Calculated properties

chalcopyrite copper aluminum disulfide in I-42d, carriers: electrons | a thermal average over PBEsol's bands (fitted to HSE06's) | electron conductivity mass m*c from the HSE06 band structure: 0.276 m_0
CrMnCsF7 in C2, temperature: 300 | r2SCAN+U (remark: without scattering by spins) | lattice thermal conductivity along the most conductive direction at 300 K (BTE, r2SCAN+U): 1.91 W/mK | average lattice thermal conductivity of the isotopically pure crystal at 300 K (BTE, r2SCAN+U): 1.50 W/mK | lattice thermal conductivity along the a axis at 300 K from the Boltzmann transport equation with r2SCAN+U: 1.91 W/mK | κ_lat,b (300 K, BTE, r²SCAN+U): 0.74 W/mK | κph ∥ c (300 K, BTE, r2SCAN with Hubbard U): 1.89 W/mK